IrCoNiAl3 (P3m1) | r2SCAN | magnetization M 0.23 μ_B/atom
FeMo2 (P-3m1), P-3m1 order with 67% unlike pairs | LDA | magnetization M 0.61 μ_B/atom
CoAl2O4 (Fd-3m), +2.4% biaxial strain in the (001) plane | PBE | magnetization M 0.00 μ_B/atom
CCo4Eu (P6/mmm) | PBE+U | magnetization M 0.52 μ_B/atom
O9Ru2SnSr3 (Cmmm), -0.75% (001) biaxial strain | PBEsol | magnetization M 0.27 μ_B/atom
HfO6RuSr2 (I4/m) | LDA | magnetization M 0.20 μ_B/atom
TiNbO4 (I-4m2) | LDA | magnetization M 0.09 μ_B/atom
dimanganese phosphide (P-62m) | optB86b-vdW | magnetization M 1.16 μ_B/atom
NiMnSb (I-4m2) | WC (remark: not the ground state) | magnetization M 0.00 μ_B/atom [lab value: NiMnSb (C1_b half-Heusler, F-43m): saturation moment per atom = 1.33 μB]
Cr2I2OS (Pmm2), at 2 GPa | rev-vdW-DF2 | magnetization M 1.00 μ_B/atom
AgCo3 (Pmmm), using the Co3Pd cell parameters | PBEsol | magnetization M 1.23 μ_B/atom
AlAsMn2 (P21) | PBE | magnetization M 0.98 μ_B/atom
FeO6Sr2Ti (P4/mmm) | r2SCAN+rVV10 (remark: doubtful) | magnetization M 0.40 μ_B/atom
CoFe6Mn (I4/mmm) | LDA | magnetization M 2.23 μ_B/atom
Al5CoCu3 (P2/m) | PW91 | magnetization M 0.05 μ_B/atom
Bi8Mn8RuZn7 (Fm-3m) | PBE | magnetization M 0.00 μ_B/atom
MnSnW (P63/mmc) | PBE | magnetization M 0.70 μ_B/atom
AlCr2NbSe6 (R3), -0.75% (0001) biaxial strain | revPBE | magnetization M 0.41 μ_B/atom
MnNi2Pd (Pmmm), using the MnFeNi2 cell parameters | PBEsol | magnetization M 0.00 μ_B/atom
NiVAsO6 (Cc) | RPBE | magnetization M 0.22 μ_B/atom
FeRu3Si2Zn2 (I4mm) | PBE | magnetization M 0.27 μ_B/atom
CoRuSiZn (F-43m), at 6 GPa | r2SCAN | magnetization M 0.60 μ_B/atom
IrCu (P4/mmm), on the lattice of AlCu | PBE (remark: doubtful) | magnetization M 0.26 μ_B/atom
TlNiO3 (R3c) | WC | magnetization M 0.09 μ_B/atom